Calculated properties

compound	system	theory	remark	molecular adsorption energy (negative if bound) [eV]
amorphous SiO2 with 4.1 OH per nm²	bis(2,4-dimethylpentadienyl)ruthenium adsorbed, 1.45 nm² cell	rev-vdW-DF2//r²SCAN+rVV10	not checked against measurements; one patch of a glass that a learned potential made; the slab has a lower form	-1.14